Calculated properties

PBE+D3(BJ) run on Bi4SeS5 (Pm, monoclinic) finished: density = 6.878 g/cm³, mean distance to the nearest neighbour = 2.786 Å, lattice constant a = 6.985 Å, lattice constant b = 4.032 Å, lattice constant c = 9.503 Å, β of the conventional cell = 104.1 °